First-principles data

| Crystal | Symmetry | Case | Theory | Remark | Result |
|---|---|---|---|---|---|
| Hf₃Al₃C₅ | P6₃/mmc | ε_biax = -0.5% in the (0001) plane | DFT-r2SCAN | - | DOS within ~0.4 eV of E_F 0.075 states/eV per atom |
| IrCu₃Al₈ | C222 | ε_biax = +3% in the (001) plane | SCAN | - | DOS within ~0.4 eV of E_F 0.400 states/eV per atom |
| WMoGeSi₃ | Pm | ε_biax = +2% in the (001) plane | DFT-PBEsol | - | DOS within ~0.4 eV of E_F 0.150 states/eV per atom; strain-induced change in total energy 15.62 meV atom⁻¹; average of the two in-plane principal stresses (tension taken as positive) 8.971 GPa |
| Sr₄RhSbO₈ | C2/m | - | DFT-PBE | doubtful | DOS within ~0.4 eV of E_F 0.124 states/eV per atom |
| NiPtAg₂Ru₄ | P4/mmm | - | vdW-DF | - | DOS within ~0.4 eV of E_F 1.545 states/eV per atom |
| Mn₂CoNi | Pmmm | (010) biaxial strain, ε_∥ = +2.4%, ε_⊥ = 0 | DFT-PBE | doubtful: the average over energy may be far from the value at the Fermi level itself, and can even change the other way | DOS within ~0.4 eV of E_F 1.292 states/eV per atom; spin polarization near the Fermi level -16.74 % |
| SnSi₅C₄Ge₂ | P3m1 | ε_biax = +1% in the (101̄0) plane | rev-vdW-DF2 | - | DOS within ~0.4 eV of E_F 0.171 states/eV per atom |
| Si₂C | P3m1 | - | DFT-PBEsol | - | DOS within ~0.4 eV of E_F 0.153 states/eV per atom |
| PdIrSi₂ | Pmm2 | - | TPSS | - | DOS within ~0.4 eV of E_F 0.291 states/eV per atom |
| Mo6NiS8 | R-3 | at 4 GPa | DFT-PBEsol | - | DOS within ~0.4 eV of E_F 0.630 states/eV per atom; spin polarization near the Fermi level -5.77 %; maximum site-projected spin moment 0.141 Bohr magnetons |
| Cu6SeS5 | Cm | -2.4% biaxial strain in the (010) plane | rSCAN | - | DOS within ~0.4 eV of E_F 0.352 states/eV per atom |
| TaNbN₂ | P3m1 | - | revTPSS | - | DOS within ~0.4 eV of E_F 0.297 states/eV per atom |
| orthorhombic As | - | - | PBE+D3(BJ) | - | DOS within ~0.4 eV of E_F 0.117 states/eV per atom |
| HfNbV₂O₈ | C2/m | FM spin arrangement | DFT-PBE | doubtful | DOS within ~0.4 eV of E_F 0.499 states/eV per atom; spin polarization near the Fermi level 98.42 % |
| CoNi₄Si₁₀ | C2/m | - | DFT-PBEsol | - | DOS within ~0.4 eV of E_F 0.221 states/eV per atom |
| WMo₆CrN₈ | Pm | - | DFT (LDA) | - | DOS within ~0.4 eV of E_F 0.455 states/eV per atom |
| Ti5S8 | C2/m | -1.2% biaxial strain in the (001) plane | GFN1-xTB (tight binding) | doubtful: it relaxed to a cell whose proportions differ from the given one's by over 8% | DOS within ~0.4 eV of E_F 1.539 states/eV per atom; strain-induced change in total energy 1.580 meV atom⁻¹; average of the two in-plane principal stresses (tension taken as positive) -1.672 GPa |
| NiAs₂ | Pa3̄ | using the PtAs₂ cell parameters | DFT-PBE | - | DOS within ~0.4 eV of E_F 0.414 states/eV per atom; Hill shear modulus 40.51 GPa; Young's modulus (Voigt–Reuss–Hill average) 97.97 GPa; C11 141.9 GPa; C12 13.28 GPa; C44 29.46 GPa |
| LaRu₄P₁₂ | Im3̄ | +0.5% [001] uniaxial strain | r²SCAN+D3(BJ)-ATM | - | DOS within ~0.4 eV of E_F 0.201 states/eV per atom; strain-induced change in total energy 0.341 meV atom⁻¹; uniaxial stress (tension positive) 1.370 GPa |
| NbTiSi₄ | C2/m | ε_biax = -0.75% in the (001) plane | rSCAN | - | DOS within ~0.4 eV of E_F 0.364 states/eV per atom |
| Ge₃Si₈C | Cm | uniaxially strained by -4.5% along [100], zero transverse strain | DFT-r2SCAN | - | DOS within ~0.4 eV of E_F 0.066 states/eV per atom; uniaxial stress (tension positive) -5.356 GPa |
| Ti₃ZrNb₂N₆ | P3m1 | at p = 12 GPa | DFT-r2SCAN | - | DOS within ~0.4 eV of E_F 0.401 states/eV per atom |
| HfW₂CN₂ | P3m1 | at p = 2 GPa | SCAN | - | DOS within ~0.4 eV of E_F 0.433 states/eV per atom |
| TaWS₂Se₂ | P3m1 | (0001) biaxial strain, ε_∥ = +1%, ε_⊥ = 0 | r²SCAN+D3(BJ) | - | DOS within ~0.4 eV of E_F 0.321 states/eV per atom; strain-induced change in total energy 3.034 meV atom⁻¹; average of the two in-plane principal stresses (tension taken as positive) 2.530 GPa |